Computed values

Crystal, Space group, System, Theory, Remark, Result
Cu3Au, P63/mmc, "neutral missing gold atom, cell size N_atoms = 24", r2SCAN-L, -, density of electronic states g(E) within roughly 0.4 eV on either side of the Fermi level 0.325 states/eV per atom
TiScBa2O6, Fm-3m, "neutral missing oxygen atom, cell size N_atoms = 30", GGA-PBEsol, -, density of electronic states g(E) within roughly 0.4 eV on either side of the Fermi level 0.448 states/eV per atom; total spin magnetic moment of the cell 0.000 μB; maximum local spin moment 0.000 μB
NbCuAl2, P4/mmm, "neutral Cu vacancy, 32-atom cell", GGA-PBEsol, -, density of electronic states g(E) within roughly 0.4 eV on either side of the Fermi level 0.308 states/eV per atom
SnCuAu, P4/nmm, -, r²SCAN, doubtful, density of electronic states g(E) within roughly 0.4 eV on either side of the Fermi level 0.317 states/eV per atom